Calculations on a surface O atom (bonded to 2 Sn, and to Ga of the adsorbate; 0.7 Å below the adsorbate-free surface's top heavy atom) beside the adsorbed product of the step O-GaMe2* + H2O → O-GaMe(OH)* + CH4 (earlier: GaMe3 binds at O-H and loses Me as CH4) on hydroxylated rutile SnO2(110), with 4.7 terminal OH and 4.7 bridging OH per nm² (coverage 0.78 per nm²) with r2SCAN ΔSCF on r2SCAN+rVV10 geometries (remark: its lab check passed, but had no case like this; the product may have lower forms) yield an EB(O 1s) (adsorbate-free surface E_vac = 0, calibrated to one experimental line) of 536.20 eV, a ΔBE(O 1s) vs. the substrate peak of 0.19 eV, an initial-state contribution to the O 1s core-level shift relative to the substrate peak of 0.00 eV and a relaxation contribution to the O 1s chemical shift with respect to the substrate peak of 0.19 eV.

With PBEsol on HSE06 geometries, we obtain for F on O's site next to Y on Hf's site in HfSiO4 in I41/amd (charge +1, spin 1/2, about Cs symmetry, nucleus: Hf with 8 O at 2.04 to 2.27 Å, 2.27 Å from the atom with the most spin) (remark: the isotropic part lacks core polarization) an isotropic hyperfine coupling constant of ¹⁷⁷Hf of -6.01 MHz and a ¹⁷⁷Hf anisotropic hyperfine parameter b (A∥ = a + 2b) of -0.23 MHz.

Calculations on gaseous Zr(SiMe3)(OMe)3 (name: trimethoxo(trimethylsilyl)zirconium) with binary-encounter-Bethe (BEB) theory on G0W0 levels//ωB97X-D3(BJ) (remark: not checked against measurements) yield a total electron-impact ionization cross section at 8 eV of 0.115 Å², a total electron-impact ionization cross section at 10 eV of 0.740 Å², a total electron-impact ionization cross section at 12 eV of 2.39 Å², a total electron-impact ionization cross section at 15 eV of 5.96 Å², a total electron-impact ionization cross section at 20 eV of 13.7 Å² and a total electron-impact ionization cross section at 30 eV of 24.1 Å².

With rev-vdW-DF2, we obtain for the band of the antisymmetric C-H stretch of CH3 bonded to N (mixed with the symmetric C-H stretch of CH3 bonded to N; the 3rd highest in wavenumber of 3 such; one mode per cell) at the reacting site after the step Hf(NMe2)4 → Hf(NMe2)3* + NMe2* on bare GaN(10-10) surface (simulation cell of 1.0 nm²) (remark: the product may have lower forms) a harm. freq. of 2863 1/cm.